pristine surface of amorphous InGaZnO<sub>4</sub>, surface Zn atom (bonded to 3 O, and to F of the adsorbate; 1.6 Å below the adsorbate-free surface's top heavy atom; one of 2 alike) beside reacted ClF3 (split into ClF2 (on In and O) and F (on Zn)), adsorbed at a surface density of 0.86 × 10¹⁴ per cm² by r²SCAN on r²SCAN+rVV10 geometries (remark: one small patch, and a learned potential made the glass; other products may be lower) => ground-state q<sub>Bader</sub>(Zn) 1.34 e, Bader atomic charge q(Zn) in the core-hole final state, hole charge counted 1.94 e, initial-state ΔBE(Zn 2p3/2) range across like atoms (max − min) 0.06 eV
wurtzite ZnO [P63mc], N on O's site next to interstitial H, charge 0, atom: Zn with 3 O at 1.98 to 1.99 Å and 1 N at 2.02 Å, 2.0 Å from the defect by DFT-r2SCAN => Zn Bader charge q (ground state) 1.29 e, Δq<sub>Bader</sub>(Zn) relative to the pristine bulk 0.02 e